Calculated properties

Task: estimate the DFT (r2SCAN) result for cubic intermetallic Fe$_{2}$Pt in Fd-3m.
Answer: λ at the reflectance dip 570 nm and R at the reflectance dip 53 %

Q: What does DFT (r2SCAN) give for tetragonal intermetallic Mn$_{2}$Co in I4/mmm?
A: The maximum local spin magnetic moment μ$_{spin}$ within a sphere is 3.40 μB.

Task: estimate the r²SCAN+rVV10 result for KNpH2Br8 in P-1.
Answer: hole mass 2° off [111] 23 m₀

Q: What does r²SCAN+rVV10 shifted to the HSE06 gap give for orthorhombic TlBr$_{2}$Cl in Pnna?
A: The refractive index n along [100] at λ = 589 nm is 2.47, the b-axis refractive index at 589 nm is 2.43 and the refractive index at 589 nm for light polarized along c is 2.39.

Task: estimate the r²SCAN+rVV10 result for Ba2InAsSe5 in Cmc21.
Answer: NN As–Se separation 2.40 Å, NN In–Se separation 2.56 Å and NN Ba–Se separation 3.23 Å

Q: What does DFT (r2SCAN) give for ScAu2 in I4/mmm?
A: The average volume per atom is 18.3 Å3/atom.

Q: What does r²SCAN+U give for monoclinic rubidium plutonium bromide Rb$_{3}$Pu$_{2}$Br$_{8}$ in C2/m?
A: The 4p orbital population per Rb atom (occupied states) is 6.0, the mean energy of the filled rubidium 4p states measured from the Fermi level is -12.32 eV, the 6d orbital population per Pu atom (occupied states) is 1.5, the 5f orbital population per Pu atom (occupied states) is 5.6, the mean energy of the filled plutonium 5f states measured from the Fermi level is -1.39 eV and the 4p orbital population per Br atom (occupied states) is 5.5.

Task: estimate the DFT (r2SCAN) result for monoclinic cesium rubidium technetium oxide Cs$_{3}$RbTc$_{2}$O$_{8}$ in C2/m.
Answer: density-of-states mass of conduction electrons 1.9 m₀, conduction band effective density of states N$_{c}$ at room temperature 6.5e+19 cm⁻³, gap to the next-higher conduction band in the same spin channel 0.04 eV, spin splitting between the conduction band edges 0.40 eV, hole mass 10 m₀ and valence-band density-of-states effective mass 5.8 m₀

Task: estimate the r²SCAN+U+rVV10 result for rhombohedral thallium manganese indium chloride Tl$_{3}$MnIn$_{3}$Cl$_{8}$ in R-3m.
Answer: m$_{h}$* (ab plane) 0.72 m₀ and hole effective mass along the c axis 0.61 m₀

Task: estimate the r²SCAN shifted to the HSE06 gap + spin-orbit coupling result for rhombohedral Rb$_{2}$ICl in R-3m.
Answer: index of refraction at 589 nm for light polarized perpendicular to the c-axis 1.67 and refractive index at 589 nm for light polarized along c 1.68

Q: What does DFT (r2SCAN) give for orthorhombic intermetallic SrAg$_{6}$Al$_{6}$ in Immm?
A: The compression modulus is 86 GPa.

Q: What does r²SCAN+U give for Pb2MnWO6 (lead manganese tungstate) in Fm-3m?
A: The volumetric mass density is 9.36 g/cm^3.

Task: estimate the DFT (r2SCAN) result for Ca2GaTaO6 in C2/m.
Answer: m$_{e}$* 0.89 m₀

Q: What does r²SCAN+rVV10 shifted to the HSE06 gap give for hexagonal thallium lutetium sulfide TlLuS$_{2}$ in P6$_{3}$/mmc?
A: The zero-frequency electronic refractive index is 2.63, the ε$_{inf}$ is 6.91, the real part of the complex refractive index at 589 nm is 2.81, the optical birefringence (λ → ∞) is 0.091, the birefringence at 589 nm is 0.106 and the photon energy hν at the 1 per micron onset of direct absorption is 3.19 eV.

Q: What does r²SCAN+rVV10 give for Na7USe6 in R3?
A: The E$_{form}$ is -1.29 eV per atom.

Task: estimate the r²SCAN+rVV10 result for Sr2SnSbAs in P21/m.
Answer: m$_{e}$* 0.21 m₀